Computed values

With PBEsol on HSE06 geometries, we obtain for Rh_{Ti} in rutile (TiO2) (charge +2, spin 3/2, about C2 symmetry, nucleus: Rh with 6 O at 1.82 to 1.97 Å, part of the defect and with the most spin) (remark: transition-metal guests' couplings missed their lab check; the ground state is unsure; the orbital term is left out, and may be large) an isotropic ¹⁰³Rh hyperfine coupling a of 20.0 MHz and an anisotropic ¹⁰³Rh hyperfine constant b (A∥ = a + 2b) of 0.76 MHz.
Calculations on Rh_{Ga} in beta-Ga2O3 (No. 12) (charge +2, spin 1, on the Ga site with 6 O at a mean 2.00 Å, about Cs symmetry, nucleus: Rh with 6 O at 1.91 to 2.01 Å, part of the defect and with the most spin) with HSE06 (remark: transition-metal guests' couplings missed their lab check; the orbital term is left out, and may be large) yield an isotropic ¹⁰³Rh hyperfine coupling a of 35.8 MHz and an anisotropic ¹⁰³Rh hyperfine constant b (A∥ = a + 2b) of -10.1 MHz.
Calculations on Rh on Si's site in 4H-SiC (P63mc) (4H polytype, charge -1, spin 1, on the hexagonal site of Si, about Cs symmetry, nucleus: Rh with 4 C at 2.01 to 2.08 Å, part of the defect and with the most spin) with HSE06 (remark: transition-metal guests' couplings missed their lab check; the ground state is unsure; the orbital term is left out, and may be large) yield an isotropic ¹⁰³Rh hyperfine coupling a of 20.5 MHz and an anisotropic ¹⁰³Rh hyperfine constant b (A∥ = a + 2b) of 9.65 MHz.